Calculations on Bi2Cu2Se5 (R-3m) with r²SCAN+rVV10 yield an enthalpy of formation of -0.31 eV per atom.
With r²SCAN, we obtain for Sc2CrS4 (I41/amd) an enthalpy of formation of -1.75 eV per atom.
With r²SCAN+U+rVV10, we obtain for FeReF7 (P21) a mean atomic volume of 13.3 Å³ per atom.
Calculations on MgBeH4 (Cmcm) with r²SCANh yield a mean atomic volume of 8.9 Å³ per atom.